Computed values

| Formula | Space group | Case | Theory | Result |
|---|---|---|---|---|
| HfWTi$_2$C$_4$ (hafnium tungsten titanium carbide) | R$\bar{3}$m | P dopant on a C site (P$_{\mathrm{C}}$) (next to 3 Hf and 3 Ti), substituted fraction x = 1/16 | GGA-PBEsol | energy of substitution 0.96 eV |
| RuI$_3$ (ruthenium(III) iodide) | R$\bar{3}$ | freestanding sheet, 2 layers thick | optB88-vdW | cleaving energy 0.32 J/m2 |